DFT results

NaCu2UCl8 [P-1] | r2SCAN+U | energy separation to the next valence band of the same spin: 0.14 eV